Task: estimate the DFT-r2SCAN result for orthorhombic MnPd₆Zn₅ (Cmmm, #65) (remark: metallic, and in good metals electrons carry most of the heat).
Answer: Pugh ratio (K/G) 2.62, longitudinal sound velocity vL 4.86 km s⁻¹, vt 2.44 km s⁻¹, vm 2.74 km s⁻¹, θ_Debye 338 K and minimum lattice contribution to the thermal conductivity 0.93 W/m·K

Task: estimate the DFT-r2SCAN result for trigonal LaScCu₂Sn₂ (P3̄m1, #164) (remark: metallic, and in good metals electrons carry most of the heat).
Answer: Pugh ratio (K/G) 1.63, longitudinal sound velocity vL 4.62 km s⁻¹, vt 2.69 km s⁻¹, vm 2.98 km s⁻¹, θ_Debye 317 K and minimum lattice contribution to the thermal conductivity 0.71 W/m·K

Q: What does DFT-r2SCAN give for tetragonal Pd₃Ga₂ (I4/mmm, #139) (remark: metallic, and in good metals electrons carry most of the heat)?
A: The Pugh ratio (K/G) is 4.62, the longitudinal sound velocity vL is 4.46 km s⁻¹, the vt is 1.83 km s⁻¹, the vm is 2.07 km s⁻¹, the θ_Debye is 252 K and the minimum lattice contribution to the thermal conductivity is 0.76 W/m·K.

Q: What does r2SCAN+rVV10 give for hexagonal CrSeS (P6₃mc, #186)?
A: The Pugh ratio (K/G) is 1.71, the longitudinal sound velocity vL is 3.84 km s⁻¹, the vt is 2.20 km s⁻¹, the vm is 2.45 km s⁻¹, the θ_Debye is 275 K and the minimum lattice contribution to the thermal conductivity is 0.65 W/m·K.